[GGA-PBE] Zr4SiC (#74), biaxially strained by +1.6% in the (001) plane, cell otherwise fixed: density of states within about 0.4 eV of the Fermi level = 0.654 states/eV per atom
[GGA-PBEsol] MoCr3O8 (Cmmm), at 3 GPa: density of states within about 0.4 eV of the Fermi level = 0.364 states/eV per atom, spin polarisation near the Fermi level = 74.75 %, largest spin moment on one atom = 2.497 μB
[WC] Nb3WO8 (#65), +1.5% (100) biaxial strain: density of states within about 0.4 eV of the Fermi level = 0.481 states/eV per atom
[rev-vdW-DF2] Ti2Rh5Ni2Al5 (#99): density of states within about 0.4 eV of the Fermi level = 0.588 states/eV per atom